| formula | symmetry | theory | largest spin moment within a sphere [μB] |
|---|---|---|---|
| monoclinic Rb2NpI4Br2 | C2/m | r²SCAN+U | 3.04 |